formula & system & functional & remark & thermochemical threshold energy at 0 K [eV] \\
\hline
electron-attachment-induced fragmentation of vapor-phase NiOF into NiO⁻ and neutral F & - & PBE0-D3(BJ)//ωB97X-D3(BJ) & not checked against measurements; a ground state's spin is unsure & 3.08 \\
the gas-phase ion-pair formation e⁻ + (CF3)2C=CH2 → CF3CCH2⁻ + CF3⁺ + e⁻ & parent molecule: hexafluoroisobutene & CCSD(T)//ωB97X-D3(BJ) & not checked against measurements & 11.70 \\